Calculated properties

Q: What does DFT (r2SCAN) give for Au14InGe (Amm2, #38)?
A: The mean Au Bader volume is 18.1 Å3, the mean In Bader volume is 15.3 Å3 and the mean Ge Bader volume is 15.8 Å3.

Q: What does DFT (r2SCAN) give for K2Pb3F8 (C2/m, #12)?
A: The enthalpy of formation is -2.59 eV per atom.

Task: estimate the DFT (r2SCAN) result for LuOs2Si2 (I4/mmm).
Answer: B0 188 GPa

Q: What does r²SCAN+rVV10 give for BaAg3Sb2 (C2/m, #12)?
A: The imaginary part of the interband dielectric function at 3 eV is 14 and the imaginary part of the interband dielectric function at 5 eV is 6.4.